Computed values

Ga₃AlN₃As [P3m1, trigonal] / HSE06 / formation energy: -0.34 eV per atom
Cs₂NaScH₆ [Fm-3m, cubic] / LDA / formation energy: -0.40 eV per atom
Cu2HgSnSe2Te2 [Fmm2] / HSE06 / formation energy: -0.32 eV per atom
ordered PtTe₁.₅S₀.₅ [P-3m1, trigonal] / N12 (remark: doubtful: it includes the strain energy of another functional's geometry) / formation energy: -0.30 eV per atom
Ba₆MgZnSe₈ [R32, rhombohedral] / MACE-MPA-0 (machine-learned potential) / formation energy: -1.73 eV per atom
Ta5Mo3 [Im-3m] / MACE-MPA-0 (machine-learned potential) / formation energy: -0.12 eV per atom
BaSc₃Al₈ [P3m1, trigonal] / SCAN (remark: doubtful: it includes the strain energy of another functional's geometry) / formation energy: -0.34 eV per atom
Ag₂In₂Se₃Te [C2, monoclinic] / r2SCAN / formation energy: -0.49 eV per atom
OsPt₅ [Cmmm, orthorhombic] / PBEsol / formation energy: 0.08 eV per atom
In₄AlAsSb₄ [R3m, rhombohedral] / r2SCAN / formation energy: -0.26 eV per atom
Ca₂RhNiZn [Imm2, orthorhombic] / r2SCAN+rVV10 / formation energy: -0.34 eV per atom
Hf4Cr [I4/m] / HSE06 / formation energy: 0.28 eV per atom
Ti₂LiAl₃ [Cmmm, orthorhombic] / PBEsol / formation energy: -0.31 eV per atom
LaAsO4 [I41/amd] / PBEsol / formation energy: -2.43 eV per atom; vs measured: LaAsO4 (P21/c): formation enthalpy -1556.9 kJ/mol (298 K)
Cs₂NaP [P6₃/mmc, hexagonal] / PBEsol / formation energy: -0.26 eV per atom
InAl2NAs2 [Imm2] / r2SCAN / formation energy: -0.59 eV per atom